Simulation summary

surface-bound SiH₃SiH₂SiH₂ on (210)-oriented TiSi (silicon termination, axial lengths b < c < a)
functional: rev-vdW-DF2
remark: an adsorbate has partly split
shortest bond between an Si atom of the adsorbate and an Si atom of the surface: 2.40 Å
minimum adsorbate–surface Si–Ti distance: 2.67 Å
minimum adsorbate–surface H–Ti distance: 1.88 Å
d_max(Si-H) within the adsorbate: 1.61 Å
longest Si–Si bond in the adsorbed species: 2.74 Å

amorphous In-Ga-Zn oxide (In:Ga:Zn = 3:1:2), O atom (bonded to 1 In, 1 Ga and 1 Zn; 2.60 Å from the defect) at interstitial H (charge -1; as H on metal; nearest metals Zn at 1.6 Å, Zn at 1.7 Å, Ga at 3.1 Å, In at 3.3 Å and In at 3.3 Å)
functional: r2SCAN meta-GGA
remark: such values missed their lab check; a learned potential made the glass; usually not the lowest form at this charge
¹⁷O quadrupole coupling constant (C_Q): 4.61 MHz
quadrupolar asymmetry parameter ηQ: 0.55

dissociative attachment process e + POI → O + PI⁻ in the gas phase
functional: CCSD(T)//ωB97X-D3(BJ)
remark: not checked against measurements
thermochemical onset at 0 K: 4.79 eV

α-ThSi2-type LaSi₂
functional: DFT (PBEsol)
remark: not checked against measurements
areal ballistic conductance for transport normal to the (001) plane: 0.620 ×10¹⁵ S/m²
areal ballistic conductance for transport normal to the (100) plane: 0.615 ×10¹⁵ S/m²
areal ballistic conductance for transport normal to the (110) plane: 0.623 ×10¹⁵ S/m²
areal ballistic conductance for transport normal to the (101) plane: 0.613 ×10¹⁵ S/m²
areal ballistic conductance for transport normal to the (111) plane: 0.624 ×10¹⁵ S/m²
mean ballistic G/A, averaged over all planes: 0.628 ×10¹⁵ S/m²

gaseous Ti(CH3)2Cp2
functional: ωB97X-D3(BJ)
μ: 1.65 D

NiF₂ bulk in P42/mnm, etch reaction NiF2(s) + HCl(g) → NiFCl(g) + HF(g)
functional: rev-vdW-DF2//r²SCAN+rVV10
remark: only r2SCAN+rVV10 has a lab check's verdict
ΔE_rxn per atom removed (overall reaction): 1.90 eV

amorphous InGaZnO4 (cooled at 270 K/ps), Ga atom (bonded to 4 O; 3.46 Å from the defect) at interstitial H (charge -1; as H on metal; nearest metals Zn at 1.7 Å, In at 1.9 Å, Ga at 2.9 Å, In at 3.1 Å and Ga at 3.5 Å)
functional: HSE06 on r²SCAN geometries
remark: such values missed their lab check; a learned potential made the glass; usually not the lowest form at this charge; includes a lasting rearrangement of the glass
C_Q(⁷¹Ga): -16.3 MHz

gas-phase reaction TeH(nPr) → Te + C3H8
functional: transition-state theory on CCSD(T)//PBE0-D3(BJ)
remark: not checked against measurements; the products need a change of spin
base-10 logarithm of the high-pressure limiting rate constant (in s⁻¹) at 200 °C: -4.8
base-10 logarithm of the high-pressure limiting rate constant (in s⁻¹) at 300 °C: -1.6
base-10 logarithm of the high-pressure limiting rate constant (in s⁻¹) at 400 °C: 0.6

free pair of neutral copper and xenon atoms, lowest-energy spin-unrestricted solution found
functional: scalar-relativistic r²SCAN
number of unpaired electrons (nα − nβ) at r = 1.3 Å: 1
number of unpaired electrons (nα − nβ) at r = 1.4 Å: 1
number of unpaired electrons (nα − nβ) at r = 1.5 Å: 1
number of unpaired electrons (nα − nβ) at r = 1.6 Å: 1
number of unpaired electrons (nα − nβ) at r = 1.8 Å: 1
number of unpaired electrons (nα − nβ) at r = 2 Å: 1

3C-SiC in #216, Cu atom occupying a C lattice site (Cu_C), charge state +3, Cu relaxed off-center, resembling an interstitial–vacancy pair
functional: DFT (PBEsol)
remark: from a small supercell, whose images affect the defect strongly
on-site force constant of Cu along the softest direction: 8.8 eV/Å²
middle eigenvalue of the on-site force-constant matrix of Cu: 14.2 eV/Å²
on-site IFC of Cu (stiffest axis): 14.2 eV/Å²

gaseous InO(OH)⁻, doublet, anion of: hydroxooxoindium
functional: ωB97X-D3(BJ)
harmonic vibrational wavenumber (mode 1 of 6, in increasing order): 110 cm^-1
harmonic vibrational wavenumber (mode 2 of 6, in increasing order): 307 cm^-1
harmonic vibrational wavenumber (mode 3 of 6, in increasing order): 447 cm^-1
harmonic vibrational wavenumber (mode 4 of 6, in increasing order): 489 cm^-1
harmonic vibrational wavenumber (mode 5 of 6, in increasing order): 687 cm^-1
harmonic vibrational wavenumber (mode 6 of 6, in increasing order): 3854 cm^-1

Al in Fm-3m, cleavage through a sheet of interstitial He in the (111) plane, 3.63 He per nm² or 1 per 4 primitive cells of the plane, neutral cell, cut between atomic planes 2.30 Å apart
functional: r2SCAN meta-GGA
remark: the guests by themselves already part the crystal
normal traction Tn at rigid opening δ = 2.2 Å: 1.01 GPa

AlAs, Ta in an interstitial position (Taᵢ), chemical potentials referenced to the elemental phases
functional: rev-vdW-DF2 with HSE06 band edges
remark: a lower state may be missing; not checked against measurements
defect formation enthalpy with the Fermi energy at midgap: 3.78 eV
preferred defect charge q with the electron chemical potential at mid-gap: 1 e

isolated slab with 5 metal-atom layers built from bulk ferroelectric Pca21 ZrO₂ in the (111) orientation, in-plane variable-cell relaxation, area A taken as cut, bare surfaces, polar axis ∥ [001]
functional: r²SCAN+rVV10
remark: not checked against measurements; the k-mesh can miss a band edge
ionisation potential at the positive polar surface: 5.72 eV
IP (P⁻ surface): 7.29 eV
electron affinity of the positive polar surface: 2.85 eV
P− surface electron affinity: 4.41 eV
calculated E_gap (counting any surface states): 2.87 eV

V_O–2H complex near the interface of a-Al₂O₃ on a-In₃GaZn₂O₈, z = 0.4 Å into amorphous In₃GaZn₂O₈, with z = 0 at interface 1
functional: HISS
remark: one site in one model; a lower structure may be missing; the passivant doesn't stay bonded at the defect; not checked against measurements
binding energy against dissociation into 2 free H atoms (positive = bound), at EF = EV of amorphous In₃GaZn₂O₈: 11.15 eV
total energy gain from adding 2 free H atoms, with the Fermi level in the middle of the gap of amorphous In₃GaZn₂O₈: 7.96 eV

the reaction SiBrCl* → SiBr* + Cl* on Si-terminated hexagonal MoSi2(10-11)
functional: r²SCAN+rVV10//rev-vdW-DF2
remark: not checked against measurements
reaction energy at infinite separation of the adsorbed species: -0.59 eV